First-principles data

Formula; Case; Method; Remark; Initial-state Ta 4f binding-energy shift (relative to the mean line 3 to 5.5 Å from the metal in the amorphous Ta2O5) [eV]
amorphous Ta2O5 film with TiN(001) top and bottom electrodes and 5.2 × 10¹⁴ cm⁻² of extra oxygen; model's only Ta atom bonded to four O in the amorphous Ta2O5 in a stack; PBEsol on r2SCAN geometries; "atoms' shifts narrowly missed their lab check; one small model of the interface; the shift's zero is unsure by a few tenths of an eV"; -0.10